First-principles data

K2NaIrH6(110) surface (Fm-3m), 5.7-Å-thick slab; HISS; valence band maximum below the vacuum level 5.18 eV
BaMg2AgSi (I4mm); DFT-PBEsol; C33 72.20 GPa; C44 29.43 GPa; Poisson's ratio (Hill) 0.264; polycrystalline P-wave velocity 4.386 km/s; polycrystalline transverse sound velocity 2.483 km/s; elastic Debye temperature θD 283.4 K
In4P2AsSb (Pmm2), Ge-for-P substitution (site 3 of 3), 1/8 substitution; DFT-r2SCAN; substitutional energy 1.16 eV
CuCl4 (C2/m); rev-vdW-DF2; maximum atom-resolved spin moment 0.470 Bohr magnetons; median optical transition energy 6.691 eV